Computed values

| formula | symmetry | system | theory | remark | result |
|---|---|---|---|---|---|
| TiCo2Al | P4/mmm | Nb at the Ti position (Nb(Ti)), substituted fraction x = 1/8 | DFT-r2SCAN | - | D(E) averaged from about 0.4 eV below to about 0.4 eV above EF 0.338 states/eV per atom; spin polarization near EF 85.22 %; total spin magnetic moment of the cell 9.199 Bohr magnetons; maximum site-projected spin moment 0.923 Bohr magnetons |
| La8As3P3N | R-3m | - | DFT-r2SCAN | - | D(E) averaged from about 0.4 eV below to about 0.4 eV above EF 0.546 states/eV per atom |
| BeZn2Se2Te | P3m1 | - | CHGNet 0.3.0 (machine-learned potential) | - | volume per atom 23.1 A^3/atom |
| Li2Cu2TiS4 | I-42m | (001) facet, thickness t = 5.6 Å | HISS | - | valence band maximum below the vacuum level 4.79 eV |
| trigonal GeSb4Te7 | - | Re at the Sb position (Re(Sb)) (site 1 of 2), substituted fraction x = 1/12 | DFT-HSE06 | doubtful | total spin magnetic moment of the cell 0.000 Bohr magnetons; maximum site-projected spin moment 0.000 Bohr magnetons |
| Pb8Se3Te5 | P2/m | - | LAK | - | hole conductivity effective mass (directional harmonic mean) 0.164 m_0; median photon energy of the optical transitions 2.575 eV |
| TiWGe4 | F222 | - | PBEsol+DMFT | - | largest local d moment surviving at long times in the paramagnet 0.082 Bohr magnetons; largest equal-time local magnetic moment of any d shell 1.634 Bohr magnetons; quasiparticle mass enhancement 1.065 |
| BeTlCl3 | C2/m | - | PET-OMat-S (machine-learned potential) | without LO-TO splitting | highest optical phonon frequency at Γ 606 1/cm |
| LuYO4 | Cm | (010) surface, 7.3 Å film | DFT-PBEsol | - | E_vac − E_CBM 1.55 eV |
| Sc3CoCu2 | Cmmm | (010) facet, thickness t = 6.7 Å | DFT-PBEsol | - | mean nearest-neighbour distance 2.619 Å; z_max − z_min of the slab's atomic positions 4.244 Å; minimum interatomic distance 2.601 Å |
| Hf2Ni3CuAl2 | P3m1 | (11-20) facet, thickness t = 8.2 Å | DFT-HSE06 | - | work function φ 4.27 eV |
| CaPb4Se5 | I4/m | - | PET-OMat-S (machine-learned potential) | - | formation energy from the elements -0.85 eV per atom |
| Al4Zr2TiO12 | R-3 | - | rigid-ion Morse (force field) | - | stiffness matrix element C44 126.7 GPa; Γ-point frequency of the computational cell's topmost phonon branch 889.5 1/cm; ΔE_mix vs. R-3 Al4Ti3O12 and R-3 Al4Zr3O12 17.58 meV atom⁻¹; Poisson's ratio (Voigt–Reuss–Hill average) 0.286; isotropic aggregate VP 9.430 km/s; isotropic aggregate VS 5.162 km/s |
| Pt5Se8Te2 | P-3m1 | Br at the Se position (Br(Se)) (site 3 of 4), substituted fraction x = 1/24 | r2SCAN+D3(BJ) | - | lattice parameter a 3.797 Å; unit cell dimension c 26.17 Å; average distance from the impurity site to the 3 nearest atoms 2.733 Å; ΔV_atom/V_atom 1.164 % |
| HfTe5 | Cmcm | W at the Hf position (W(Hf)), substituted fraction x = 1/6 | r2SCAN+rVV10 | - | lattice parameter a 3.938 Å; b-axis length 14.67 Å; unit cell dimension c 13.77 Å; average distance from the impurity site to the 8 nearest atoms 2.848 Å; ΔV_atom/V_atom -1.194 % |
| SrPt3Ga4 | P4/mmm | - | DFT-HSE06 | - | stiffness matrix element C33 136.4 GPa; stiffness matrix element C44 26.28 GPa; Poisson's ratio (Voigt–Reuss–Hill average) 0.394 |
| D022 VAl3 | I4/mmm | Sr at the vanadium position (Sr(V)), substituted fraction x = 1/9 | BEEF-vdW | doubtful: it includes the strain energy of another functional's geometry | energy of substitution 3.72 eV |
| Hf4ZnGa | P4/mcc | - | DFT-PBEsol | - | volume per atom 19.0 A^3/atom |
| ZrSnTe4 | P2/m | isolated sheet, 1L nanosheet | rMS-RPBEl | - | work function φ 5.16 eV |
| MgMnPd6 | I4mm | (100) facet, thickness t = 7.8 Å | PET-OMat-S (machine-learned potential) | - | γ_surf 1.44 J/m2 |
| Zr5BSn3 | P63/mcm | Bi at the Sn position (Bi(Sn)), substituted fraction x = 1/12 | HSEsol | - | D(E) averaged from about 0.4 eV below to about 0.4 eV above EF 0.491 states/eV per atom |
| beta-B3Si | - | Pt at the B position (Pt(B)) (site 2 of 4), substituted fraction x = 1/24 | WC | doubtful: it includes the strain energy of another functional's geometry | energy of substitution 3.77 eV |
| MgCdZn2O4 | I-4 | Cu at the Cd position (Cu(Cd)), substituted fraction x = 1/5 | DFT-r2SCAN | - | total spin magnetic moment of the cell 1 Bohr magnetons; maximum site-projected spin moment 0.667 Bohr magnetons |
| ScCoP | Pnma | (010) surface, 3.7 Å film | HISS | - | E_vac − E_CBM 2.90 eV |
| Ga2AlAsSe3 | Cm | (010) surface, 9.7 Å film | DFT-HSE06 | doubtful: the cell's symmetry or starting geometry may have kept it from a lower structure | γ_surf 0.44 J/m2 |
| Ir2RhCoAl4 | R-3m | Ga at the Al position (Ga(Al)) (next to 6 Al, 3 Co, 4 Ir and 1 Rh), substituted fraction x = 1/16 | DFT-HSE06 | - | D(E) averaged from about 0.4 eV below to about 0.4 eV above EF 0.263 states/eV per atom |
| Sr2OTe | P4/nmm | neutral Sr vacancy (V(Sr)) (10-fold site), cell size N_atoms = 32 | DFT-PBEsol | - | computed highest occupied to lowest unoccupied eigenvalue gap 0.797 eV |
| SrPtGe3 | I4mm | (100) surface, 4.5 Å film | DFT-r2SCAN | doubtful | D(E) averaged from about 0.2 eV below to about 0.2 eV above EF 0.621 states/eV per atom |
| Nb4Co3 | P6/mmm | - | DFT-r2SCAN | - | K0 220 GPa |
| HgZn2Te3 | Cc | Cu at the Zn position (Cu(Zn)) (site 2 of 2), substituted fraction x = 1/12 | DFT-PBEsol | - | computed maximum bandgap in the neighbourhood of the Fermi energy 0.415 eV; computed highest occupied to lowest unoccupied eigenvalue gap 0.000 eV |
| ThTlAuSeS2 | Cmcm | - | PBE0 | doubtful: it includes the strain energy of another functional's geometry | ΔE_mix vs. Cmcm ThTlAuSe3 and Cmcm ThTlAuS3 4.294 meV atom⁻¹ |
| Ba6PtS5 | C2/m | P at the S position (P(S)) (site 3 of 3), substituted fraction x = 1/15 | rMS-RPBEl | - | computed maximum bandgap in the neighbourhood of the Fermi energy 1.507 eV; computed highest occupied to lowest unoccupied eigenvalue gap 0.594 eV |